Computed values

According to HSE06 hybrid DFT, orthorhombic strontium molybdate(IV) (+1.5% uniaxial strain along [001], other dimensions held) (remark: doubtful) has a density of states within about 0.2 eV of the Fermi level of 0.352 states/eV per atom.

As measured, unstrained FeSn2 (tetragonal, I4/mcm) has an ordered moment of 1.6 μB (for Fe, neutron diffraction). At the GGA-PBEsol level, CuAl2-type iron distannide (+1.5% shear strain between [100] and [001]) shows a density of states within about 0.2 eV of the Fermi level of 0.536 states/eV per atom, a spin polarisation near the Fermi level of -25.26 %, a largest spin moment on one atom of 1.574 μB, an energy relative to the unstrained cell of 0.734 meV/atom and a shear stress of 0.859 GPa.

At the GGA-PBEsol level, CaLaIrCo (Amm2) shows a density of states within about 0.2 eV of the Fermi level of 0.760 states/eV per atom, a mean Fermi velocity of 2.388 10⁵ m/s, a spin polarisation near the Fermi level of -31.09 % and a largest spin moment on one atom of 0.633 μB.

According to TM, Hf2Nb2WC5 (R3m) (+0.8% biaxial strain in the (0001) plane) has a density of states within about 0.2 eV of the Fermi level of 0.272 states/eV per atom.

At the r2SCAN meta-GGA level, Ta3B4 (Immm) (+4.5% shear strain between [100] and [001]) shows a density of states within about 0.2 eV of the Fermi level of 0.242 states/eV per atom, an energy relative to the unstrained cell of 13.73 meV/atom and a shear stress of 9.411 GPa.

According to SCAN, VP4 (C2/c) (+1.5% biaxial strain in the (100) plane) has a density of states within about 0.2 eV of the Fermi level of 0.479 states/eV per atom.

At the rVV10 level, TaSe2 (Fmm2) shows a density of states within about 0.2 eV of the Fermi level of 0.853 states/eV per atom and a mean Fermi velocity of 2.497 10⁵ m/s.

According to rev-vdW-DF2, LaIr2Zn2 (I4/mmm) has a density of states within about 0.2 eV of the Fermi level of 0.441 states/eV per atom.

At the GGA-PBEsol level, Sr2Au3Ag4 (Fmmm) (-1.5% uniaxial strain along [001]) shows a density of states within about 0.2 eV of the Fermi level of 0.331 states/eV per atom, an energy relative to the unstrained cell of 1.479 meV/atom and a uniaxial stress, positive in tension of -1.594 GPa.

At the HSE06 hybrid DFT level, Ba4SiGe3 (Cm) (-0.8% uniaxial strain along [010]) shows a density of states within about 0.2 eV of the Fermi level of 0.215 states/eV per atom, an energy relative to the unstrained cell of 0.387 meV/atom and a uniaxial stress, positive in tension of -0.487 GPa.

At the r2SCAN meta-GGA level, TiSe (Pnma) (+0.8% uniaxial strain along [001]) shows a density of states within about 0.2 eV of the Fermi level of 0.527 states/eV per atom, an energy relative to the unstrained cell of 0.412 meV/atom and a uniaxial stress, positive in tension of 1.003 GPa.

At the HISS level, In3As2Sb (Immm) (+1% biaxial strain in the (001) plane) shows a density of states within about 0.2 eV of the Fermi level of 0.448 states/eV per atom, an energy relative to the unstrained cell of 1.702 meV/atom and a mean in-plane stress, positive in tension of 1.032 GPa.

According to MVS, CdAg3 (P6_3/mmc) (+0.75% biaxial strain in the (0001) plane) has a density of states within about 0.2 eV of the Fermi level of 0.247 states/eV per atom.

At the LDA (VWN) level, BaAuSn (P6_3/mmc) shows a density of states within about 0.2 eV of the Fermi level of 1.090 states/eV per atom.

According to r2SCAN+rVV10, YCo2Mg3 (P6/mmm) has a density of states within about 0.2 eV of the Fermi level of 0.654 states/eV per atom, a spin polarisation near the Fermi level of -13.63 % and a largest spin moment on one atom of 1.730 μB.

At the r2SCAN+rVV10 level, WPt4Ag3 (I4/mmm) shows a density of states within about 0.2 eV of the Fermi level of 0.459 states/eV per atom.

According to BEEF-vdW, Nb3W2Mo2 (R-3m) has a density of states within about 0.2 eV of the Fermi level of 0.529 states/eV per atom.

According to DFT-LDA, ZrPt2 (Immm) has a density of states within about 0.2 eV of the Fermi level of 0.592 states/eV per atom and a mean Fermi velocity of 3.760 10⁵ m/s.

According to HISS+SOC, Sc3Ni4Zn2 (C2/m) (on the lattice of Sc3Pd4Zn2) has a density of states within about 0.2 eV of the Fermi level of 0.421 states/eV per atom.

At the GGA-PBEsol level, MnOsSi2 (P2_1) (at 6 GPa) shows a density of states within about 0.2 eV of the Fermi level of 0.629 states/eV per atom, a spin polarisation near the Fermi level of -31.01 % and a largest spin moment on one atom of 0.720 μB.

According to HISS, MnPt2Co3 (C2/m) (+0.75% uniaxial strain along [010]) has a density of states within about 0.2 eV of the Fermi level of 0.207 states/eV per atom, a spin polarisation near the Fermi level of -14.51 % and a largest spin moment on one atom of 4.150 μB.

At the rev-vdW-DF2 level, LaPd5Al4 (P4/mmm) shows a density of states within about 0.2 eV of the Fermi level of 0.350 states/eV per atom.

At the HSE03 level, CaCu4In2Sn (R-3m) (on the lattice of CaPd4In2Sn) shows a density of states within about 0.2 eV of the Fermi level of 0.358 states/eV per atom.

According to optB88-vdW, MoNi5 (P-62m) has a density of states within about 0.2 eV of the Fermi level of 1.133 states/eV per atom.

At the MGGAC level, Ta3Cu (Cmmm) (at 8 GPa) shows a density of states within about 0.2 eV of the Fermi level of 0.809 states/eV per atom and a mean Fermi velocity of 4.393 10⁵ m/s.

Experiment gives FePt3 (Pm-3m) an ordered moment of 3.3 μB (Cu3Au type, for Fe, 0 K, saturation moment). According to mBEEF, L12 FePt3 (Pm-3m) (remark: not the ground state) has a density of states within about 0.2 eV of the Fermi level of 0.835 states/eV per atom, a mean Fermi velocity of 4.146 10⁵ m/s, a spin polarisation near the Fermi level of -21.18 % and a largest spin moment on one atom of 3.494 μB.

At the optPBE-vdW level, GdScSi (I4/mmm) shows a density of states within about 0.2 eV of the Fermi level of 0.836 states/eV per atom, a spin polarisation near the Fermi level of 12.05 % and a largest spin moment on one atom of 6.974 μB.

At the r2SCAN meta-GGA level, CaMgAl4 (F-43m) shows a density of states within about 0.2 eV of the Fermi level of 0.392 states/eV per atom, a shear modulus (Hill average) of 28.70 GPa, a Young's modulus (Hill average) of 74.87 GPa, an elastic constant C11 of 108.5 GPa, an elastic constant C12 of 41.41 GPa and an elastic constant C44 of 25.84 GPa.

According to r2SCAN meta-GGA, EuAgAl3 (I4mm) has a density of states within about 0.2 eV of the Fermi level of 0.984 states/eV per atom, a spin polarisation near the Fermi level of 63.62 %, a shear modulus (Hill average) of 39.03 GPa, a Young's modulus (Hill average) of 98.57 GPa, an elastic constant C11 of 121.9 GPa and an elastic constant C12 of 26.82 GPa.

According to r2SCAN meta-GGA, Sc3Se2S2 (C2/m) (+1% uniaxial strain along [010]) has a density of states within about 0.2 eV of the Fermi level of 0.435 states/eV per atom, an energy relative to the unstrained cell of 0.675 meV/atom and a uniaxial stress, positive in tension of 1.021 GPa.

According to rev-vdW-DF2, Mn6NiBi2 (P-62m) (-2% biaxial strain in the (10-10) plane) has a density of states within about 0.2 eV of the Fermi level of 0.577 states/eV per atom and a largest spin moment on one atom of 3.606 μB.

According to WC, Ni3AlSi2 (P4/mmm) (at 2.5 GPa) has a density of states within about 0.2 eV of the Fermi level of 0.255 states/eV per atom.